DFT results

WMoTe4 (P21/m), -1.2% uniaxial strain along [010]
functional: r2SCAN+D3(BJ)
longest center-to-vertex distance in the Mo coordination polyhedron: 2.868 Å
⟨ε⊥⟩: 0.532 %

TiTa3Mo4 (Cmm2), +0.5% biaxial strain in the (010) plane
functional: r2SCAN
longest center-to-vertex distance in the Mo coordination polyhedron: 3.235 Å
ε⊥ (normal to the (010) plane): -0.613 %

Ti₂MoPtSi₄ (Pm), +1% biaxial strain in the (001) plane
functional: r2SCAN
longest center-to-vertex distance in the Mo coordination polyhedron: 2.769 Å
ε⊥ (normal to the (001) plane): -1.434 %

MoCr₂Si₆ (C222)
functional: PBE
longest center-to-vertex distance in the Mo coordination polyhedron: 2.596 Å

Ta6Mo (C2/m), +1% uniaxial strain along [010]
functional: PBEsol
longest center-to-vertex distance in the Mo coordination polyhedron: 2.785 Å
⟨ε⊥⟩: -0.356 %

ordered W₀.₅Mo₀.₅N (Imm2), +0.8% biaxial strain in the (010) plane
functional: r2SCAN
longest center-to-vertex distance in the Mo coordination polyhedron: 2.224 Å
ε⊥ (normal to the (010) plane): -0.503 %

ordered W₀.₅Mo₀.₅O₃ (P2₁/m), +1% biaxial strain in the (001) plane
functional: rVV10
longest center-to-vertex distance in the Mo coordination polyhedron: 2.170 Å
ε⊥ (normal to the (001) plane): -1.457 %

ordered NbW₀.₅Mo₀.₅O₄ (C2/m), +1.6% biaxial strain in the (100) plane
functional: PBE
longest center-to-vertex distance in the Mo coordination polyhedron: 2.090 Å
ε⊥ (normal to the (100) plane): -1.915 %

ordered W₀.₅Mo₀.₅Se₀.₂₅Te₁.₇₅ (Pm), +2% biaxial strain in the (001) plane
functional: PBE+D3(BJ)
longest center-to-vertex distance in the Mo coordination polyhedron: 2.903 Å
ε⊥ (normal to the (001) plane): -2.349 %

WMo (Cmme), +1% biaxial strain in the (010) plane
functional: PBE
longest center-to-vertex distance in the Mo coordination polyhedron: 2.775 Å
ε⊥ (normal to the (010) plane): -0.880 %

TiMo (Cmmm)
functional: PBE
longest center-to-vertex distance in the Mo coordination polyhedron: 3.175 Å

ordered W₀.₅Mo₀.₅SSe (Cm), +0.5% biaxial strain in the (100) plane
functional: PBE+D3(BJ)
longest center-to-vertex distance in the Mo coordination polyhedron: 2.532 Å
ε⊥ (normal to the (100) plane): -0.186 %

NbMo₃S₈ (Pmm2)
functional: r2SCAN+D3(BJ)
longest center-to-vertex distance in the Mo coordination polyhedron: 2.410 Å

Mo₇CrN₈ (Pmm2), +1.2% biaxial strain in the (001) plane
functional: PBEsol
longest center-to-vertex distance in the Mo coordination polyhedron: 2.223 Å
ε⊥ (normal to the (001) plane): -0.789 %

ordered W₀.₂₅Mo₀.₇₅S₀.₇₅Te₁.₂₅ (Pm), +1.6% biaxial strain in the (001) plane
functional: rev-vdW-DF2
longest center-to-vertex distance in the Mo coordination polyhedron: 2.756 Å
ε⊥ (normal to the (001) plane): -0.835 %

Ti₂MoFe (P2/m), -2% uniaxial strain along [001]
functional: PBE
longest center-to-vertex distance in the Mo coordination polyhedron: 3.099 Å
⟨ε⊥⟩: 0.640 %